Task: estimate the r2SCAN meta-GGA result for FeB-type TiSi (space group Pnma).
Answer: C11 234 GPa, C12 114 GPa, C13 82.5 GPa, C22 291 GPa, C23 78.9 GPa and C33 326 GPa

Q: What does r2SCAN meta-GGA give for Ga-jadeite (NaGaSi2O6)?
A: The C11 is 226 GPa, the C12 is 77.0 GPa, the C13 is 68.4 GPa, the C22 is 217 GPa, the C23 is 84.3 GPa and the C33 is 289 GPa.

Task: estimate the r2SCAN meta-GGA result for monoclinic Ca2Fe2Ge2N (space group C2/m).
Answer: C44 67.9 GPa, C55 53.3 GPa, C66 54.0 GPa, C15 6.8 GPa, C25 4.0 GPa and C35 -4.6 GPa

Task: estimate the r2SCAN meta-GGA result for Y5Mg4Al4 (space group I4/m).
Answer: C11 67.8 GPa, C12 54.9 GPa, C13 43.4 GPa, C33 87.1 GPa, C44 51.8 GPa and C66 45.7 GPa

Task: estimate the r2SCAN meta-GGA result for monoclinic RhIr2Pt2 (space group C2/m).
Answer: C44 182 GPa, C55 141 GPa, C66 185 GPa, C15 31.1 GPa, C25 -1.1 GPa and C35 -27.9 GPa

Task: estimate the r²SCAN+U result for triclinic BaFeBP2O9 (space group P-1).
Answer: C44 62.8 GPa, C55 53.6 GPa, C66 52.2 GPa, C14 -8.6 GPa, C15 -4.7 GPa and C16 -3.4 GPa

Task: estimate the r2SCAN meta-GGA result for tetragonal Hf3Ru4Zn (space group P4/mmm).
Answer: C11 374 GPa, C12 127 GPa, C13 120 GPa, C33 382 GPa, C44 81.1 GPa and C66 99.2 GPa

Task: estimate the r2SCAN meta-GGA result for hexagonal Nb2SiC (space group P6_3/mmc).
Answer: C11 313 GPa, C12 143 GPa, C13 173 GPa, C33 358 GPa and C44 194 GPa

Q: What does r2SCAN meta-GGA give for triclinic CaBiO(PO4) (space group P-1)?
A: The C45 is 25.1 GPa, the C46 is 6.6 GPa and the C56 is 8.3 GPa.

Q: What does r²SCAN+rVV10 give for La5Se4S (space group I4/mmm)?
A: The C11 is 123 GPa, the C12 is 87.9 GPa, the C13 is 21.6 GPa, the C33 is 191 GPa, the C44 is 18.1 GPa and the C66 is 85.5 GPa.

Task: estimate the r²SCAN+U result for triclinic CaLa2CoO6 (space group P-1).
Answer: C45 -6.7 GPa, C46 4.4 GPa and C56 -4.8 GPa

Q: What does r2SCAN meta-GGA give for orthorhombic Co4Ni (space group Immm)?
A: The C44 is 152 GPa, the C55 is 38.7 GPa and the C66 is 147 GPa.

Q: What does r²SCAN+rVV10 give for monoclinic C8H12HgN2S2 (space group C2/c)?
A: The C11 is 20.7 GPa, the C12 is 11.2 GPa, the C13 is 16.9 GPa, the C22 is 31.4 GPa, the C23 is 7.7 GPa and the C33 is 23.3 GPa.

Task: estimate the r²SCAN+rVV10 result for triclinic C20H24CuN18O8 (space group P-1).
Answer: C45 -1.1 GPa, C46 1.2 GPa and C56 1.5 GPa

Q: What does r2SCAN meta-GGA give for Ag3F2 (space group I4/mmm)?
A: The C11 is 148 GPa, the C12 is 63.8 GPa, the C13 is 82.7 GPa, the C33 is 139 GPa, the C44 is 1.3 GPa and the C66 is 0.7 GPa.

Task: estimate the r2SCAN meta-GGA result for monoclinic MgTi2O5 (space group C2/c).
Answer: C11 304 GPa, C12 129 GPa, C13 138 GPa, C22 297 GPa, C23 74.9 GPa and C33 319 GPa